Computed values

Ga2SbBi (space group R3m), (11-20) surface, 8.9 Å film by GGA-PBE => ionization energy 4.27 eV